HSE06 run on HgCd3Te4 (Pmm2), neutral vacant tellurium site (next to 3 Cd and 1 Hg), 32 atoms/cell finished: mean outward shift of the defect site's first shell of neighbours = -0.116 Å, largest shift of a host atom = 1.952 Å
HSE06 run on (100)-oriented CoLaSb2 surface (P4/nmm), thickness t = 8.7 Å (remark: doubtful) finished: work function = 3.58 eV
r2SCAN run on (110)-oriented Ni3CoFe surface (I4mm), thickness t = 6.9 Å finished: net moment = 1.42 μB per atom
r2SCAN run on (100)-oriented MgCaSb2 surface (Pmmn), thickness t = 10.9 Å finished: work function = 4.10 eV